DFT results

Y10Ga3Si3 (P-62m) was studied in r²SCAN, where its worst-axis ρ_0λ equals 126 ×10⁻¹⁶ Ω m² and its degree of transport spin polarisation equals -14 %.

rhombohedral ZrNi4Ga3 (R-3m) was studied in r²SCAN, where its real permittivity ε′ at 633 nm equals -2.9 and its ε_2 at 633 nm equals 16.